Calculated properties

compound & space group & system & functional & remark & result \\
\hline
WCo2Ni & I4/mmm & (100) surface, 9.0 Å film & EAM (force field) & - & surface energy 2.15 J/m2 \\
Pd$_6$Sb$_4$Y & P$\bar{6}$m2 & neutral Xe$_{\mathrm{i}}$, 33-atom cell, chemical potentials of the pure elements & HSE06 hybrid DFT & doubtful: it includes the strain energy of another functional's geometry & formation energy 5.91 eV \\